[PET-MAD-S 1.6 (machine-learned potential)] Cd₃HgZn₃Te₇ (#160): elastic constant C44 = 14.36 GPa, Poisson's ratio (Hill average) = 0.321, longitudinal speed of sound in a polycrystal = 3.268 km/s, transverse speed of sound in a polycrystal = 1.677 km/s, elastic Debye temperature = 175.6 K